First-principles data

rev-vdW-DF2 predicts that CCHO adsorbed on Ru(10-11) has a Bader charge on the adsorbate (net) of -1.05 e, a work function shift on adsorption at 1 adsorbate per 0.93 nm² of -0.13 eV and a highest-frequency harmonic mode of the adsorbate of 3019 cm^-1.